{"formula": "amorphous mixed oxide of indium, gallium and zinc in the atomic proportions 1:3:6", "case": "Zn atom (bonded to 4 O; 3.50 Å from the defect) at an O vacancy (charge +2; the missing O was bonded to 1 Ga and 2 Zn; nearest metals Zn at 2.3 Å, Zn at 2.4 Å, Ga at 2.5 Å, Zn at 2.9 Å and Ga at 3.0 Å)", "xc": "LAK on r2SCAN geometries", "remark": "such values missed their lab check; a learned potential made the glass", "⁶⁷Zn NMR quadrupolar coupling parameter C_Q [MHz]": 28.2}
{"formula": "non-crystalline Ga-Zn oxide of metal composition Ga:Zn = 1:5", "case": "O atom (of those within 4 Å) whose 1s level changes most at an O vacancy (charge +2)", "xc": "r2SCAN ΔSCF", "remark": "not checked against measurements; a learned potential made the glass; without the cell's charged background, about 0.2 eV higher per unit of positive charge; some sites include a lasting rearrangement of the glass", "site-averaged O 1s CLS in 4-fold zinc coordination (7 sites, site BE minus mean O BE in the defect-free film) [eV]": 0.50}
{"formula": "hafnium carbide", "sg": "No. 225", "case": "vacancy-mediated Al diffusion, replacing hafnium, with a hafnium-site vacancy as its partner", "xc": "DFT (r2SCAN)", "QB(Al, TS) from Bader charge analysis [e]": 2.41, "μ(Al) at the transition state [Bohr magnetons]": 0, "V_rel (saddle point) [Å³]": 1.7, "d_min(Al-C) at the TS [Å]": 2.04}
{"formula": "reaction SiH2I2* → SiH2I* + I* on Ni-terminated δ-Ni2Si(100) (axes b < a < c) precovered with 2.9 CH2CHCH2 per nm²", "case": "simulation cell of 1.05 nm² in the surface plane", "xc": "rev-vdW-DF2", "remark": "the barrier may be too high, as the path starts above the reactants' lowest state; the saddle has no imaginary mode on a rigid slab; the layer rearranges into a higher form than its reference, and a lower one may exist; the barrier may be too low, as DFT didn't follow the whole path", "I-Si bond length in the transition state (breaking bond) [Å]": 3.87, "net charge on the adsorbate at the saddle point (Bader partitioning) [e]": -0.36, "ZPE difference between transition state and initial state [eV]": 0.03}
{"formula": "4-layer stack of GaS in AbbA CaaC AccA CbbC stacking", "case": "stacking order: bottom → top, anions: uppercase", "xc": "DFT-LDA", "remark": "not checked against measurements; the LDA lacks long-range dispersion", "interlayer binding energy Eb per interface [meV/Å^2]": 8.46}
{"formula": "layered hexagonal GaN doped with 33.3 cat% Gd, held flat", "case": "+1% biaxial strain relative to the wurtzite phase's (0001) plane, one Ga32Gd16N48 SQS cell", "xc": "DFT-LDA", "remark": "not checked against measurements", "lattice parameter a [Å]": 3.407, "c-axis lattice parameter [Å]": 5.097}
{"formula": "reaction Pt(CH3)3(Cp)* → Pt(CH3)3* + (Cp)* on Si-terminated PtSi(011) (axes b < a < c) precovered with 17.7 Pt per nm²", "case": "simulation cell of 1.58 nm² in the surface plane", "xc": "harmonic transition-state theory on r2SCAN+rVV10//rev-vdW-DF2", "remark": "the same calculation in rev-vdW-DF2 missed its lab check on clean surfaces' barriers; the barrier may be far too high, as the path may not begin at the reactant's lowest pose; the surface itself rearranges; may be too fast, as any rise to the separated fragments isn't counted", "base-10 logarithm of the reactive sticking coefficient at 300 °C": 0.0}
{"formula": "reaction of Si(OSiH3)2(SiH3)-H with water, assisted by NH3, in aqueous solution that breaks the Si-H bond (a cluster representing silicon's native oxide)", "case": "3 extra explicit H2O, [etchant] = 1 M, associative pathway", "xc": "r2SCAN-D4/SMD//B3LYP-D4", "remark": "this method missed its lab check", "complexation free energy at 25 °C (reactant complex minus separated reactants) [kJ mol⁻¹]": 33.8, "Gibbs free energy of the first transition state (Si-O bond formation and H transfer) relative to the separated reactants at 25 °C [kJ mol⁻¹]": 37.9, "free energy of the adduct intermediate relative to the isolated reactants at 25 °C [kJ mol⁻¹]": 24.0, "ΔG‡ of TS2 (Si–H scission with H transfer, 25 °C) measured from the separated reactants [kJ mol⁻¹]": 41.9, "Gibbs free energy of the product complex relative to the separated reactants at 25 °C [kJ mol⁻¹]": -90.0}
{"formula": "near-interface Si dangling bond backed by three Si, HfO2 on Si(001)", "case": "0.7 Å into the Si from interface 2, the lower (001) face of Si against HfO2, total charge 0, reaction: Si-H + HF → Si-F + H2", "xc": "r2SCAN + transition-state theory with a kT/h prefactor", "remark": "one path at one site in one model; not checked against measurements", "log10 of the zero-point-energy-corrected forward reaction frequency in Hz (s⁻¹) at 125 °C": -5.4, "log10 of the zero-point-energy-corrected forward reaction frequency in Hz (s⁻¹) at 400 °C": 2.3, "common logarithm of the zero-point-corrected back-reaction rate in s⁻¹ at 125 °C": -16.8, "common logarithm of the zero-point-corrected back-reaction rate in s⁻¹ at 400 °C": -4.4}
{"formula": "beta-gallium oxide", "sg": "No. 12", "case": "Li_{i}-C_{O} complex, charge 0, spin 1/2, on the O site with 4 Ga at a mean 2.01 Å, about C1 symmetry, nucleus: O with 4 Ga at 1.87 to 2.12 Å, 3.09 Å from the atom with the most spin", "xc": "PBEsol on HSE06 geometries", "remark": "this charge is never the stable one", "¹⁷O Fermi contact term [MHz]": -16.0, "axial component of the ¹⁷O hyperfine tensor, (A∥ − A_iso)/2 [MHz]": -7.24, "¹⁷O quadrupole coupling constant [MHz]": -2.31, "integrated spin magnetization in the atom's Voronoi volume [electrons]": 0.046}
{"formula": "cubic Y2O3", "sg": "Ia-3", "case": "Al on Y's site next to a vacancy of Y, charge -3, on the Y site with 6 O at 2.28 Å and the Y site with 6 O at 2.25 to 2.33 Å, atom: O with 1 Al at 1.77 Å and 2 Y at 2.18 to 2.37 Å, 1.8 Å from the defect", "xc": "r2SCAN ΔSCF", "remark": "such values missed their lab check", "O 1s core-level binding energy shift from the defect-free crystal [eV]": -0.93, "O 1s BE shift due to initial-state effects, relative to the perfect lattice [eV]": -1.21, "screening contribution to the O 1s binding-energy shift with respect to the pristine crystal [eV]": 0.28}
{"formula": "zinc blende AlN co-doped with 25% Mg and 25% Zr on the cation sites", "case": "fully relaxed, single Al24Mg12Zr12N48 SQS", "xc": "HSE06 on r2SCAN+rVV10 geometries", "remark": "not checked against measurements", "highest occupied level relative to that of the wurtzite phase, aligned at the anions [eV]": -0.54, "conduction band minimum relative to that of the wurtzite phase, anion-aligned [eV]": -0.24}
{"formula": "gaseous OsCl", "case": "name: osmium monochloride", "xc": "G0W0@ωB97X-D3(BJ)//ωB97X-D3(BJ)", "remark": "not checked against measurements", "binding energy of occupied level 1 counted down from the HOMO, degenerate levels counted once [eV]": 7.8, "binding energy of occupied level 2 counted down from the HOMO, degenerate levels counted once [eV]": 7.9, "binding energy of occupied level 3 counted down from the HOMO, degenerate levels counted once [eV]": 9.2, "binding energy of occupied level 4 counted down from the HOMO, degenerate levels counted once [eV]": 9.3, "binding energy of occupied level 5 counted down from the HOMO, degenerate levels counted once [eV]": 9.6, "binding energy of occupied level 6 counted down from the HOMO, degenerate levels counted once [eV]": 9.9}
{"formula": "an As dangling bond (backed by three Ga) with added F near the interface of HfO2 on GaAs(110)", "case": "0.9 Å into the GaAs from interface 1, the upper (110) face of GaAs against HfO2", "xc": "DFT (r2SCAN)", "remark": "one site in one model; shallow levels aren't counted; a lower structure may be missing; the passivant doesn't stay bonded at the defect; the defect moves or rebonds away from this site", "charge state stable throughout the band gap of GaAs [e]": -2}
{"formula": "amorphous mixed oxide of indium, gallium and zinc in the atomic proportions 3:1:2", "case": "O atom (bonded to 3 In and 1 Zn; 2.38 Å from the defect) at an O vacancy (charge 0; the missing O was bonded to 2 In, 1 Ga and 1 Zn; nearest metals In at 1.7 Å, Ga at 1.8 Å, In at 2.7 Å, Zn at 2.7 Å and Ga at 3.6 Å)", "xc": "LAK on r2SCAN geometries", "remark": "such values missed their lab check; a learned potential made the glass; the sign means little, as η is near 1", "oxygen-17 quadrupolar coupling C_Q [MHz]": 1.31}
{"formula": "tetragonal (P42/nmc) HfO2 with Sr on 6.25% of the cation sites and W on 6.25% of the cation sites", "case": "stress-free, one quasi-random Hf28Sr2W2O64 cell", "xc": "HSE06 on r2SCAN+rVV10 geometries", "remark": "the same calculation in r2SCAN+rVV10 missed its lab check; the tetragonal cell is distorted, and is tetragonal only on average", "total energy relative to the ferroelectric orthorhombic phase (Pca21) [meV per formula unit]": -1.9}